Task: estimate the DFT-PBE result for Ni3Sb (#59) (uniaxial strain ε = +2% along [001]) (remark: doubtful).
Answer: longest center-to-vertex distance in the Ni coordination polyhedron 2.727 Å